| formula | space group | case | method | remark | result |
|---|---|---|---|---|---|
| substrate-free (001) film of beta-Ga2O3 (C2/m) made up of 6 cationic layers | - | 2×1 slab with H2O adsorbed on both sides, 1 per 37 Å² on each, indexed to a 12.2 × 3.0 × 5.8 Å cell | r²SCAN+rVV10 | the same calculation in HSE06 missed its lab check; sensitive to the arrangement of H; the k-mesh can miss a band edge | ionisation energy (from the bulk band edge, mean of both faces) 7.12 eV |
| substitutional Pt on one Si site 0.4 Å below the Si-terminated TaSi2(10-12) surface | - | - | BEEF-vdW on rescaled rev-vdW-DF2 geometries | the same calculation in rev-vdW-DF2 missed its lab check on pure metals | substitution energy (Pt taken from solid Pt, Si returned to solid Si) 0.25 eV; segregation energy (from the like site 4.2 Å deep, negative if this site is favored) -0.78 eV |
| gas-phase reaction GeCl3(OSiMe3) → GeCl3 + OSiMe3 | - | - | ωB97M-V//PBE0-D3(BJ) | not checked against measurements | bond dissociation enthalpy at 298 K 426.2 kJ/mol; Gibbs energy of reaction at 298 K and 1 bar 370 kJ/mol; Gibbs energy of reaction at 500 K and 1 bar 330 kJ/mol; Gibbs energy of reaction at 700 K and 1 bar 290 kJ/mol |
| bare Mo(110) | - | reaction C6H17N2Si* + H2 → SiMe2(NMe2)2 + H* at a full inhibitor layer of bis(dimethylamino)dimethylsilane (bound by SiMe2(NMe2)2 → SiC6H17N2* + ½ H2; 2.0 per nm²), 1.54 nm² cell, gas at 10 Pa | transition-state theory on rev-vdW-DF2//r²SCAN+rVV10 | r2SCAN+rVV10 missed its lab check on layers' densities and losses; a barrierless path may exist; a higher saddle may lie on the way; the loss may only thin the layer | log10 of the net rate per site in s⁻¹, ignoring competing reactions (150 °C) 0.4; log10 of the net rate per site in s⁻¹, ignoring competing reactions (250 °C) 2.4; log10 of the net rate per site in s⁻¹, ignoring competing reactions (350 °C) 2.5; log10 of the net rate per site in s⁻¹, ignoring competing reactions (450 °C) 2.5 |
| sapphire (alumina) | - | substitutional N on the O site neighboring substitutional C on the O site, charge +2, spin 1/2, about C1 symmetry, nucleus: Al with 5 O at 1.86 to 2.00 Å and 1 N at 1.96 Å, 2.86 Å from the atom with the most spin | HSE | the isotropic part lacks core polarization | isotropic ²⁷Al hyperfine coupling a 29.2 MHz; axial ²⁷Al hyperfine coupling b (A∥ = a + 2b) 2.36 MHz |
| isolated neutral H–C atom pair | - | lowest state found, E(AB) − E(A) − E(B) | scalar-relativistic MP2 | not checked against measurements | interaction energy (0.25 Å apart) 129.0 eV; interaction energy (0.3 Å apart) 89.81 eV; interaction energy (0.35 Å apart) 63.28 eV; interaction energy (0.4 Å apart) 44.68 eV; interaction energy (0.45 Å apart) 31.37 eV; interaction energy (0.5 Å apart) 21.74 eV |
| tetragonal (P42/nmc) Hf0.5Zr0.5O2 with S on 3.12% of the anion sites | - | fully relaxed Hf16Zr16O62S2 supercell, one special quasi-random structure | r²SCAN+rVV10 | the tetragonal cell is distorted, and is tetragonal only on average; the cell is held, and may deform if free | mean Born effective charge of Hf 5.28 e; mean Born effective charge of Zr 5.32 e; mean Born effective charge of O -2.68 e; mean Born effective charge of S -1.83 e |
| the reaction HCOOH* → HCOO* + H* on Ir(211) | - | - | RPBE//rev-vdW-DF2 | - | activation barrier from the adsorbed reactant 0.20 eV; energy of the transition state relative to the gas-phase reactant -0.27 eV |
| Cu2O(100) with 5.6 bridging OH per nm² (a model of copper's native oxide) versus amorphous SiO2 with 4.1 OH per nm² | - | initial uptake of RuO4 with no inhibitor, precursor at 10 Pa | transition-state theory on HSE06-D3(BJ)//r²SCAN+rVV10 (no better than guessing on published processes) | r2SCAN+rVV10 missed its lab check on sticking probabilities; first steps on ideal surfaces, not a film's selectivity; one patch of a glass that a learned potential made; the limits are for a further step that takes 1 s or no time; the slab has a lower form; this approach missed its lab check on selectivity; uptake on oxidised Cu may be too high | lower limit of log10 of the uptake rate on oxidised Cu over that on SiO2 (150 °C) 13.4; lower limit of log10 of the uptake rate on oxidised Cu over that on SiO2 (250 °C) 9.6; lower limit of log10 of the uptake rate on oxidised Cu over that on SiO2 (350 °C) 5.9; upper limit of log10 of the uptake rate on oxidised Cu over that on SiO2 (150 °C) 25.0; upper limit of log10 of the uptake rate on oxidised Cu over that on SiO2 (250 °C) 23.3; upper limit of log10 of the uptake rate on oxidised Cu over that on SiO2 (350 °C) 22.2 |
| the gas-phase silylation HfF4 + SiH2Cl2 → Hf(SiHCl2)F3 + HF | - | - | transition-state theory with Eckart tunneling on CCSD(T)//ωB97X-D3(BJ) | not checked against measurements; its basis overbinds saddles with such heavy atoms, so the barrier is probably too low | log10 of the rate constant in cm³ molecule⁻¹ s⁻¹ (100 °C, high-pressure limit) -42.6; log10 of the rate constant in cm³ molecule⁻¹ s⁻¹ (200 °C, high-pressure limit) -36.6; log10 of the rate constant in cm³ molecule⁻¹ s⁻¹ (300 °C, high-pressure limit) -32.6; log10 of the rate constant in cm³ molecule⁻¹ s⁻¹ (400 °C, high-pressure limit) -29.8 |
| F-43m SiGe with [In_Si] = 1.5×10²¹ cm⁻³ (6.25% of Si sites) | - | ordered alloy, neutral dopants in a periodic supercell, undoped r2SCAN lattice parameters, without SOC | HSE06 on r²SCAN geometries | not checked against measurements | Fermi level below the valence band edge (undoped host with as many holes in rigid bands) 0.446 eV; density of states at the Fermi level (undoped host with as many holes in rigid bands) 5.4e+21 per eV per cm³ |
| low-density a-InGaZnO4 model with ρ = 4.75 g·cm⁻³ | - | O atom (bonded to 2 In and 2 Zn; 2.95 Å from the defect) at an O vacancy holding one H (charge -1; as H on metal; the missing O was bonded to 2 In, 1 Ga and 1 Zn; nearest metals Ga at 1.7 Å, Zn at 2.6 Å, In at 2.6 Å, In at 3.0 Å and Zn at 3.4 Å) | HSE06 on r²SCAN geometries | such values missed their lab check; a learned potential made the glass; it may ionize in a larger cell; metals trap two of the electrons, and in HSE06 such forms are almost never as stable as charge +1; includes a lasting rearrangement of the glass | quadrupole coupling C_Q of ¹⁷O 2.62 MHz |
| SiHNH⁻ formation from gas-phase SiH2=NH by electron attachment with loss of a neutral hydrogen atom | - | parent molecule: silanimine | r²SCAN-D4//ωB97X-D3(BJ) | not checked against measurements | thermochemical threshold energy at 0 K 1.73 eV |
| silicon dangling bond back-bonded to three silicon atoms near the interface of Si2N2O with Si(001) | - | 1.0 Å into the Si from interface 2, total charge 0, reaction: Si• + H2 → Si-H + H | r²SCAN | one path at one site in one model; the released atom ends up bonded, not free; an end point may not be fully relaxed; the path dips below its end; the same calculation in HSE06 missed its lab check | energy of the final state relative to the neutral dangling bond alone and H2 in the gas 0.52 eV |
| unsupported (110) nanosheet comprising 8 cationic layers of m-ZrO2 (P21/c) | - | surface oxygen replaced by chlorine (2 Cl per O), 1 O exchanged per side per 39 Å² | r²SCAN on r²SCAN+rVV10 geometries | not checked against measurements | surface energy (mean of both faces, relative to the crystal and free HCl and H2O at 0 K) 0.60 J/m2; energy relative to the bulk monoclinic (P21/c) phase and free HCl and H2O at 0 K 180.2 meV per cation; energy change from the bare film (per O replaced by 2 Cl, taking up HCl and giving off H2O, negative if favorable) -2.147 eV; magnitude of the difference between its faces' vacuum levels 0.00 eV |
| cubic gallium arsenide | F-43m, no. 216 | C_As at the As core of the perfect 60° dislocation, Burgers vector 1/2⟨110⟩, line along ⟨110⟩, glide plane (111), core structure: glide set, with a 5/7 ring and a single period, one defect per 16.0 Å of line | dielectric-dependent r²SCAN hybrid on r²SCAN geometries | the same calculation in r2SCAN missed its lab check in Si; includes the potential of a charged line, which depends on the cell | binding energy to the dislocation (positive if they attract, charge -1) 0.62 eV |
| thermal ALD of CuAl2 on Al-terminated θ-CuAl2(001) from [Cu(Me-amd)]2, then Al(CH3)3 | - | doses: 10 Pa for 2 s then 100 Pa for 10 s, with 5 s purges, Me-amd: N,N'-dimethylacetamidinate | a mean-field microkinetic model on rev-vdW-DF2 (worse than guessing on published processes) | this model missed its lab check; growth from the precursor alone may be false; the precursor already loosens a ligand as it lands; the model has no sink for the precursor's carbon, so any that stays limits growth; saturation is unsure, as dense layers rebuild the surface; no growth of CuAl2, with solid C favoured; that may be false, as this functional puts deposition too far uphill; not yet steady | net Al growth per cycle (200 °C) 0.00 atoms/nm²; net Cu growth per cycle (200 °C) 0.0053 atoms/nm² |
| Ti(cyclo[CCHCHCHCH])Cl3 adsorbed on Si-terminated C49-TiSi2(021) (axes a < c < b) | - | - | rev-vdW-DF2 | this method missed its lab check | formation energy (against Ti(s), CH4(g), HCl(g) and H2(g)) 0.26 eV |
| LaF3(s) | P-3c1 | etch reaction LaF3(s) + 2 THF(g) → LaF3(THF)2(g) | rev-vdW-DF2//r²SCAN+rVV10 | only r2SCAN+rVV10 has a lab check's verdict | overall reaction energy per atom removed 2.17 eV |
| gas-phase reaction [ZrI4]2 → 2 ZrI4 | - | - | a collision-limit estimate on PBE0-D3(BJ) | not checked against measurements | log10 of an upper bound on the high-pressure rate constant in s⁻¹ (200 °C) 12.4 |
| amorphous Ta2O5 with 4.7 OH per nm² | - | reaction C3H9Si* + H2O → C3H10OSi + H* at a full inhibitor layer of (dimethylamino)trimethylsilane (bound by SiMe3(NMe2) + H* → SiC3H9* + C2H7N; 3.9 per nm²), 1.27 nm² cell | ωB97M-V//r²SCAN+rVV10 | r2SCAN+rVV10 missed its lab check on layers' densities and losses; a higher saddle may lie on the way; one patch of a glass that a learned potential made; the slab has a lower form | activation barrier (from the adsorbed state) 1.86 eV; transition-state energy (relative to the separated reactants) 1.10 eV |
| zinc-blende cadmium sulfide | F-43m, no. 216 | substitutional Zr on the Cd site, μi = μi(pure element) for every species | HSE | a hybrid suits this metal reservoir poorly; not checked against measurements | formation energy with Fermi level in mid gap -2.22 eV; most stable charge with Fermi level in mid gap 2 e; formation energy with Fermi level at valence band top (charge +2) -4.33 eV; formation energy with Fermi level at valence band top (charge +1) -2.40 eV |
| cubic trimolybdenum silicide | Pm-3n, no. 223 | bound F–vacancy pair, with the vacancy on the Si site,, fluorine with 5 Mo in its first coordination shell | r²SCAN+rVV10 on rescaled r²SCAN geometries | not checked against measurements | binding energy of interstitial F to the vacancy (positive if they attract, without zero-point energy) 3.24 eV; binding energy of interstitial F to the vacancy (positive if they attract, with zero-point energy from r2SCAN) 3.26 eV |
| c-[C(C(CH3)2)CHCHC(CH3)(O)CHCH]* + O* → c-[C(C(CH2)(CH3))CHCHC(CH3)(O)CHCH]* + OH* on Ru(10-11) | - | - | optB88-vdW//rev-vdW-DF2 | the same calculation in rev-vdW-DF2 missed its lab check | activation barrier from the separately adsorbed reactants 1.29 eV |
| CsCl-type RuAl Σ75 (3 -4 0)/(2 -11 10) asymmetric grain boundary (52.2°) decorated with C interstitials | - | site at rank 3 of 125 in descending stability according to a machine-learned interatomic potential, solute atoms per area 0.75 nm⁻² | LAK + Landauer transport | the same calculation in r2SCAN missed its lab check on pure metals' clean boundaries | specific resistance added to the clean boundary's 0.109 fΩ m²; specific resistance 1.52 fΩ m²; mean electron reflection probability (incident from the (3 -4 0) grain) 67.3 %; mean electron reflection probability (incident from the (2 -11 10) grain) 67.5 %; Landauer conductance per area 0.4425 ×10¹⁵ S/m² |
| α-quartz silica | P3221, no. 154 | substitutional F on the O site neighboring substitutional As on the Si site, charge -1, spin 1/2, about C1 symmetry, nucleus: O with 1 Si at 1.58 Å and 1 As at 2.04 Å, 2.04 Å from the atom with the most spin | r²SCAN on HSE06 geometries | this charge is never the stable one | net spin on the atom (in its Voronoi cell) 0.074 electrons |
| amorphous indium gallium zinc oxide with an atomic ratio of In:Ga:Zn = 4:1:1 | - | O atom (bonded to 3 In; to 4 In without the defect; 3.67 Å from the defect) at an O vacancy (charge 0; the missing O was bonded to 4 In; nearest metals In at 1.7 Å, In at 1.9 Å, In at 2.4 Å, In at 2.7 Å and In at 3.5 Å) | r²SCAN | such values missed their lab check; a learned potential made the glass | quadrupole coupling C_Q of ¹⁷O 2.31 MHz; field-gradient asymmetry η 0.76 |
| Sc-substituted perovskite SrTiO3 (1 Sc_Ti + 1 H_i per 4 f.u.) | - | most stable configuration found, fully relaxed, P1 symmetry, pseudocubic a ≤ b ≤ c | DFT-LDA | the same calculation in r2SCAN+rVV10 missed its lab check; the cell is polar, so this may be a frozen ferroelectric's response; omits the quantum motion that keeps real SrTiO3 non-polar | soft-mode frequency along a 110 cm-1; soft-mode frequency along b 96 cm-1; soft-mode frequency along c 243 cm-1; soft-mode share of the ionic permittivity along a 0.13; soft-mode share of the ionic permittivity along b 0.54; soft-mode share of the ionic permittivity along c 0.73 |
| a free-standing (011) film of 8 cation layers cut from polar orthorhombic (Pca21) HfO2 | - | polar axis c, with 1 H2O taken up on each face per 37 Å² cell | PBEsol on r²SCAN+rVV10 geometries | not checked against measurements; includes the effect of the field from its faces' net charge | excess energy per surface area (mean of both faces, relative to the crystal and free H2O at 0 K) 0.943 J/m²; energy relative to the bulk monoclinic (P21/c) phase and free H2O at 0 K 333.2 meV per cation |
| CH3NH2 on Si-terminated HfSi(210) (b < c < a setting) | - | - | RPBE//rev-vdW-DF2 | the same calculation in rev-vdW-DF2 missed its lab check | adsorption energy (negative if bound) -0.91 eV; formation energy (against CH4(g), NH3(g) and H2(g)) 0.25 eV |
| amorphous ternary oxide containing indium and zinc in a mole ratio of 5 to 1 | - | O atom (bonded to 3 In; 2.90 Å from the defect) at an O vacancy (charge +2; the missing O was bonded to 4 In; nearest metals In at 2.3 Å, In at 2.5 Å, In at 2.6 Å, In at 2.7 Å and Zn at 3.2 Å) | r²SCAN | not checked against measurements; a learned potential made the glass; without the cell's charged background, about 0.2 eV higher per unit of positive charge; with the core hole its sign may differ | initial-state O 1s binding-energy shift (relative to its element's mean in the defect-free film) 0.19 eV; initial-state O 1s binding-energy shift (relative to the same atom without the defect) 0.21 eV |
| tetragonal (P42/nmc) ZrO2 with Ce on 6.25% of the cation sites | - | clamped to the polar phase's (111) plane at +3% biaxial strain, in its own lowest orientation, one quasi-random Zr30Ce2O64 cell | GGA-PBEsol | not checked against measurements; the tetragonal cell is distorted, and is tetragonal only on average | shortest edge of the pseudocubic cell 5.127 Å; middle edge of the pseudocubic cell 5.167 Å; longest edge of the pseudocubic cell 5.268 Å |